Computed values

DFT (PBEsol) predicts that a Mo substitutional on Y in fergusonite YTaO4 (C2/c, No. 15) (substituted fraction x = 1/8) has a substitution energy of 7.62 eV.
hybrid DFT (HSE06) predicts that Mg2Mn2Te3Se (Fmm2, No. 42) (remark: not the ground state) has a max. atomic spin moment ms of 4.488 Bohr magnetons.
DFT (LDA) gives TaMo3S4Se4 (P1, No. 1) a DOS near EF (about ±0.4 eV) of 0.304 states/eV per atom.
DFT (PBEsol) gives La2CuSi (R3m) (remark: without LO-TO splitting) a top zone-centre optical mode of 306 1/cm.
DFT (PBEsol) gives Sc2Zn2O5 (P-3m1, No. 164) a directionally averaged hole effective mass (harmonic mean) of 1.284 m_e, an elastic stiffness coefficient c11 of 233.7 GPa, an elastic stiffness coefficient c12 of 109.9 GPa, an elastic stiffness coefficient c13 of 1.46 GPa and an elastic stiffness coefficient c33 of 4.22 GPa.
DFT (r2SCAN) gives the (001) LaPb surface (I41/amd, No. 141) (11.0 Å thick film) an E_vac − EF of 2.90 eV.
DFT (r2SCAN) predicts that Fe substituting for V (8-fold site) in V3Ru5 (Pbam) (1 in 12) has a DOS near EF (about ±0.4 eV) of 0.558 states/eV per atom, a spin polarization ratio near the Fermi energy of 4.62 %, a total magnetic moment per cell of 3.724 Bohr magnetons and a max. atomic spin moment ms of 3.042 Bohr magnetons.
DFT (r2SCAN) gives a Sc substitutional on Pt in Cu3Au-type TiPt3 (dopant: Sc, 8.33%) (remark: doubtful) a DOS near EF (about ±0.4 eV) of 0.793 states/eV per atom.
DFT (PBEsol) gives an Al substitutional on Fe in MnFeSi (P-62m, No. 189) (dopant: Al, 16.7%) a DOS near EF (about ±0.4 eV) of 0.636 states/eV per atom, a spin polarization ratio near the Fermi energy of -10.04 %, a total magnetic moment per cell of 23.57 Bohr magnetons and a max. atomic spin moment ms of 2.714 Bohr magnetons.
DFT (r2SCAN) gives a Na substitutional on Ge in A15 V3Ge (Pm-3n, No. 223) (substituted fraction x = 1/8) a substitution energy of 6.05 eV.
rVV10 predicts that a Si substitutional on O (site 3 of 3) in epsilon-MoO3 (substituted fraction x = 1/24) has a computed highest occupied to lowest unoccupied eigenvalue gap of 0.000 eV.
HSE03 gives the (110) Au2Ag3Cu2 surface (Cmmm, No. 65) (12.0 Å thick film) (remark: doubtful: it includes the strain energy of another functional's geometry) a γ_surf of 1.00 J/m^2.